DFT results

Tl2CuCdScTe4 (#156), temperature: 300 / Boltzmann equation in r²SCAN / mean lattice thermal conductivity at 300 K by the Boltzmann equation in r2SCAN: 0.67 W/(m K) / lattice thermal conductivity in its worst direction at 300 K by the Boltzmann equation in r2SCAN: 0.25 W/(m K) / ratio of the best direction's lattice thermal conductivity to the worst's at 300 K by the Boltzmann equation in r2SCAN: 3.53 / mean width of the phonons, as a share of their frequency, at 300 K by the Boltzmann equation in r2SCAN: 4.93 % / share of the lattice thermal conductivity that is tunnelling between modes at 300 K by the Boltzmann equation in r2SCAN: 15.21 %
ordered Zr0.75Ti0.25O2 (#14) / r²SCAN+rVV10 / net magnetic moment: 0.00 μB per atom
Sb2Se5 (P21) / r²SCAN+rVV10 / calculated band gap: 0.40 eV
TlBiO2 (#6) / HSE06 with spin-orbit coupling / spin splitting at the conduction edge in HSE06: 184 meV / linear coefficient of the conduction edge's spin splitting in HSE06: 1.66 eV Å / share of Rashba's pattern in the conduction edge's spins in HSE06: 40 % / share of the conduction edge's spins on one axis in HSE06: 69 % / overall share of the conduction edge's spins on one axis in HSE06: 67 % / valley splitting of the valence edge in HSE06: 0.000 meV
AgPb2Cu2(AsO4)3 (#88) / r2SCAN / volume: 13.0 Å³ per atom
Ca3Ti2O7 (#60) / r2SCAN (remark: without LO-TO splitting) / highest zone-center phonon frequency: 817 cm⁻¹
LaTiO2N (I212121) / r²SCAN, of the electrons alone, at long wavelengths / birefringence: 0.449 / refractive index: 2.777
Cu2HfSe3 (#12), temperature: 300 / r2SCAN / lattice thermal conductivity in its best direction at 300 K by the Boltzmann equation in r2SCAN: 1.72 W/(m K) / mean lattice thermal conductivity with one isotope of each element at 300 K by the Boltzmann equation in r2SCAN: 1.34 W/(m K) / share of the heat-carrying phonons' scattering that is by four-phonon collisions at 300 K by the Boltzmann equation in r2SCAN: 20.4 % / free path beyond which half of the heat is carried at 300 K by the Boltzmann equation in r2SCAN: 36.7 nm / lattice thermal conductivity along a at 300 K by the Boltzmann equation in r2SCAN: 1.34 W/(m K) / lattice thermal conductivity along b at 300 K by the Boltzmann equation in r2SCAN: 1.72 W/(m K)
Cd4AsI5 (#156) / r²SCAN+rVV10 / bulk modulus: 22 GPa
Zr3Zn (#129) / r2SCAN / volume: 21.1 Å³ per atom
Ti2CuB3 (#63) / r2SCAN / volume: 9.6 Å³ per atom
Pm7Mn9O28 (#8) / r²SCAN+U / shear modulus: 105 GPa / Young's modulus: 268 GPa
ordered BeSn0.5Si0.5P2 (#115) / r2SCAN / electronic permittivity by r2SCAN: 9.34
Ti3Ru3AsP2 (#143), spin-orbit: if heavy / anisotropic Eliashberg theory in r²SCAN / superconducting temperature by anisotropic Eliashberg theory in r2SCAN, with any correction for spin-orbit coupling: 24.2 K
Na4Ca(CN2)3 (Im-3m), (100) surface / r2SCAN / ionization potential: 3.30 eV
scandium(III) oxide (Sc2O3) (#167) / r2SCAN / formation energy: -3.83 eV per atom [expt.: Sc2O3 (Ia-3): formation enthalpy -1906.7 kJ/mol (298 K)]